{"formula": "Sn2PbSrO6", "sg": "No. 146", "xc": "DFT-PBEsol", "directionally averaged hole effective mass (harmonic mean) [m₀]": 1.547, "shear modulus (VRH average) [GPa]": 39.33, "Hill Young's modulus EH [GPa]": 104.8, "maximum zone-centre vibrational frequency of the computational cell [cm⁻¹]": 584.7, "Poisson's ratio (Voigt–Reuss–Hill average)": 0.332, "longitudinal wave speed cL in a polycrystal [km s⁻¹]": 4.740}
{"formula": "AuRb4I2Cl", "sg": "No. 10", "xc": "r2SCAN+D3(BJ)-ATM+SOC", "directionally averaged hole effective mass (harmonic mean) [m₀]": 1.289}